At the LDA level, Co₃Si₂(0001) (P3̄m1, trigonal) (film 9.3 angstroms in thickness) shows an electronic DOS in a window of about ±0.2 eV centered on the Fermi energy of 0.786 states/eV per atom.
According to LDA, W₃Mo₂Ni (Amm2, orthorhombic) has an electronic DOS in a window of about ±0.2 eV centered on the Fermi energy of 0.858 states/eV per atom.
According to BEEF-vdW, Pd₈Zn₃P₂(0 1 0) (Cmmm, orthorhombic) (film 12.7 angstroms in thickness) has an electronic DOS in a window of about ±0.2 eV centered on the Fermi energy of 0.249 states/eV per atom.
According to HSE06, Pt₅NiGe₃(0 1 0) (Amm2, orthorhombic) (film 5.8 angstroms in thickness) has an electronic DOS in a window of about ±0.2 eV centered on the Fermi energy of 0.307 states/eV per atom.
According to HSE06, LaNiAl₄Ge₂ (R3̄m, rhombohedral) has an electronic DOS in a window of about ±0.2 eV centered on the Fermi energy of 0.169 states/eV per atom.
At the TM level, a film with its surfaces parallel to the (110) planes of Nb₄VC₅ (around 9 Å thick, {321} surface in the parent cubic setting) shows an electronic DOS in a window of about ±0.2 eV centered on the Fermi energy of 0.443 states/eV per atom.
According to optB88-vdW, IrSi (P2₁/c, monoclinic) has an electronic DOS in a window of about ±0.2 eV centered on the Fermi energy of 0.107 states/eV per atom.
At the HSE12s level, BaAg₂Bi₂(1 0 0) (P4/nmm, tetragonal) (film 9.9 angstroms in thickness) shows an electronic DOS in a window of about ±0.2 eV centered on the Fermi energy of 0.432 states/eV per atom.
According to LDA, Au₈Sn(1 1 0) (I4/mmm, tetragonal) (film 12.5 angstroms in thickness) has an electronic DOS in a window of about ±0.2 eV centered on the Fermi energy of 0.355 states/eV per atom.
At the GGA-PBEsol level, TaPt₈(1 1 0) (I4/mmm, tetragonal) (film 17.7 angstroms in thickness) shows an electronic DOS in a window of about ±0.2 eV centered on the Fermi energy of 0.947 states/eV per atom.
At the GGA-PBEsol level, LaPdMnGe2 (I-4m2) shows an electronic DOS in a window of about ±0.2 eV centered on the Fermi energy of 0.511 states/eV per atom, a degree of spin polarisation around E_F of -1.66 %, a G_H of 51.47 GPa, an E_Hill of 133.1 GPa, a C11 of 176.4 GPa and a C12 of 59.27 GPa.
At the optB88-vdW level, Y₄Ir₂Pd(101̄1) (R3̄m, rhombohedral) (film 4.1 angstroms in thickness) shows an electronic DOS in a window of about ±0.2 eV centered on the Fermi energy of 0.731 states/eV per atom.
At the HSE06 level, the (001) surface of GdRu2B2 (Fddd) (9.7 Å film) shows an electronic DOS in a window of about ±0.2 eV centered on the Fermi energy of 0.145 states/eV per atom, a degree of spin polarisation around E_F of 6.23 % and a highest spin magnetic moment among all atomic sites of 7.069 μ_B.
At the LDA level, a film with its surfaces parallel to the (101̄0) planes of Mg₆MnGa₂ (film thickness ~14 Å, plane indexed on the ordered lattice, In replacing the outermost Ga atoms) shows an electronic DOS in a window of about ±0.2 eV centered on the Fermi energy of 0.613 states/eV per atom, a degree of spin polarisation around E_F of -37.16 % and a highest spin magnetic moment among all atomic sites of 3.800 μ_B.
At the GGA-PBEsol level, RaMnSbF(1 0 0) (P4/nmm, tetragonal) (film 9.0 angstroms in thickness) (remark: not the ground state) shows an electronic DOS in a window of about ±0.2 eV centered on the Fermi energy of 0.522 states/eV per atom, a degree of spin polarisation around E_F of -16.49 % and a highest spin magnetic moment among all atomic sites of 3.359 μ_B.
According to vdW-DF-C09, a film with its surfaces parallel to the (112̄0) planes of IrRhZn₄Si₂ (approximately 8 Å thick, with Co on the outermost Ir sites) has an electronic DOS in a window of about ±0.2 eV centered on the Fermi energy of 0.358 states/eV per atom.
At the r²SCAN level, a film with its surfaces parallel to the (100) planes of VTaC₂ (approximately 13 Å thick, with W on the outermost V sites) shows an electronic DOS in a window of about ±0.2 eV centered on the Fermi energy of 0.441 states/eV per atom.
At the r²SCAN level, the (10-10) surface of Sc2Au4ZnGa (R-3m) (6.6 Å film) shows an electronic DOS in a window of about ±0.2 eV centered on the Fermi energy of 0.522 states/eV per atom.
At the HSE06 level, Zr₂BTe(112̄0) (P6₃/mmc, hexagonal) (film 9.0 angstroms in thickness) shows an electronic DOS in a window of about ±0.2 eV centered on the Fermi energy of 0.245 states/eV per atom.
According to LDA, Zr₅RhZn₄ (P4/mmm, tetragonal) has an electronic DOS in a window of about ±0.2 eV centered on the Fermi energy of 0.525 states/eV per atom.
At the HSE06 level, FeCo₅Zn₂(1 0 0) (I4/mmm, tetragonal) (film 5.9 angstroms in thickness) (remark: doubtful: the cells may be in different spin or electronic states, so their differences needn't come from the stated change) shows an electronic DOS in a window of about ±0.2 eV centered on the Fermi energy of 0.225 states/eV per atom, a degree of spin polarisation around E_F of 34.40 % and a highest spin magnetic moment among all atomic sites of 3.309 μ_B.
At the vdW-DF level, Rh5CoAl4 (P4/mmm) shows an electronic DOS in a window of about ±0.2 eV centered on the Fermi energy of 0.575 states/eV per atom, a degree of spin polarisation around E_F of -66.01 % and a highest spin magnetic moment among all atomic sites of 2.009 μ_B.
At the HSE06 level, TiRh₂Sn(1 0 0) (I4/mmm, tetragonal) (film 6.1 angstroms in thickness) shows an electronic DOS in a window of about ±0.2 eV centered on the Fermi energy of 0.430 states/eV per atom.
At the LDA level, MgZrZn₂ (P4/mmm, tetragonal) shows an electronic DOS in a window of about ±0.2 eV centered on the Fermi energy of 0.529 states/eV per atom and a Fermi-surface average of v_F of 5.037 10⁵ m/s.